Simulation summary

According to PBE+D3(BJ), indium phosphide (InP) (P4/nmm, no. 129) (remark: doubtful) has a density of states within about 0.2 eV of the Fermi level of 0.259 states/eV per atom, a Drude plasma energy (along c) of 1.821 eV and a resistivity times mean free path, ρλ (along c) of 48.93 10⁻¹⁶ Ω m². According to r²SCAN, CoAg2Cu (Pmm2) has a density of states within about 0.2 eV of the Fermi level of 0.361 states/eV per atom, a mean Fermi velocity of 6.127 10⁵ m/s, a spin polarisation near the Fermi level of -29.27 % and a largest spin moment on one atom of 2.018 μB. According to LDA, zirconium titanium nitride (Zr3TiN4) (R-3m, no. 166) ((0001)-plane biaxial strain: -3%) has a density of states within about 0.2 eV of the Fermi level of 0.320 states/eV per atom. At the BLYP level, platinum palladium silicide (PtPdSi) (F-43m, no. 216) ((001)-plane biaxial strain: -1.5%) shows a density of states within about 0.2 eV of the Fermi level of 0.401 states/eV per atom, a mean Fermi velocity of 7.549 10⁵ m/s and a mean in-plane stress, positive in tension of 0.167 GPa. At the PBEsol level, platinum nickel silicide (PtNi3Si4) (R3, no. 146) ((0001)-plane biaxial strain: -1.5%) shows a density of states within about 0.2 eV of the Fermi level of 0.390 states/eV per atom, an energy relative to the unstrained cell of 3.340 meV/atom and a mean in-plane stress, positive in tension of -3.011 GPa. According to revTPSS, ZnPb intermetallic (P-6m2, no. 187) (in the CdPb lattice) has a density of states within about 0.2 eV of the Fermi level of 0.471 states/eV per atom. At the PBE level, Fe2PtNi5 intermetallic (Pmmm, no. 47) ((001)-plane biaxial strain: -3%) shows a density of states within about 0.2 eV of the Fermi level of 0.824 states/eV per atom, a spin polarisation near the Fermi level of -58.51 %, a largest spin moment on one atom of 2.936 μB, an energy relative to the unstrained cell of 19.63 meV/atom and a mean in-plane stress, positive in tension of -9.266 GPa. According to PBE, W3Ag intermetallic (P2/m, no. 10) has a density of states within about 0.2 eV of the Fermi level of 0.722 states/eV per atom. According to r²SCAN, NbMo2 intermetallic (P-3m1, no. 164) has a density of states within about 0.2 eV of the Fermi level of 0.510 states/eV per atom. According to PBEsol, RhAl3 (Pm-3m) has a density of states within about 0.2 eV of the Fermi level of 0.314 states/eV per atom, a mean Fermi velocity of 6.169 10⁵ m/s, a shear modulus (Hill average) of 50.16 GPa, a Young's modulus (Hill average) of 135.0 GPa, an elastic constant C11 of 213.3 GPa and an elastic constant C12 of 111.9 GPa. At the PBE level, Cu3Sn (P-6m2) (on the lattice of Au3Sn) shows a density of states within about 0.2 eV of the Fermi level of 0.368 states/eV per atom and a mean Fermi velocity of 9.632 10⁵ m/s. At the r²SCAN level, Si3C2Ge (Imm2) (-3% biaxial strain in the (001) plane) shows a density of states within about 0.2 eV of the Fermi level of 0.114 states/eV per atom and a mean in-plane stress, positive in tension of -9.020 GPa. According to PBEsol, a 2D slab of WNBr has a density of states within about 0.2 eV of the Fermi level of 0.492 states/eV per atom. According to PBE, Fe3TeO6 (R3, no. 146) ([0001] axis strained uniaxially by +1.5%) has a density of states within about 0.2 eV of the Fermi level of 0.740 states/eV per atom, a spin polarisation near the Fermi level of -41.72 %, a largest spin moment on one atom of 3.644 μB, an energy relative to the unstrained cell of 0.766 meV/atom and a uniaxial stress, positive in tension of 1.389 GPa. At the revPBE level, Pb2SrInO6 (Fm-3m) shows a density of states within about 0.2 eV of the Fermi level of 1.437 states/eV per atom. According to PBEsol, Co3Fe2 intermetallic (C2/m, no. 12) has a density of states within about 0.2 eV of the Fermi level of 1.023 states/eV per atom, a spin polarisation near the Fermi level of -41.67 % and a largest spin moment on one atom of 2.445 μB.